DFT results

Si(100)-(2×1), with one H on each dimer atom versus amorphous Si3N4 with 4.3 NH2 and 4.3 NH per nm², initial uptake of bis(acetylacetonato)dioxomolybdenum with no inhibitor, precursor supplied at 10 Pa / transition-state theory on r2SCAN+rVV10 (no better than guessing on published processes) (remark: this method missed its lab check on sticking probabilities; first steps on ideal surfaces, not a film's selectivity; one patch of a glass that a learned potential made; the slab has a lower form; this approach missed its lab check on selectivity; uptake on Si3N4 may be too low) / log₁₀[r_uptake(H-terminated Si)/r_uptake(Si3N4)] at 150 °C -4.2 / log₁₀[r_uptake(H-terminated Si)/r_uptake(Si3N4)] at 250 °C -3.4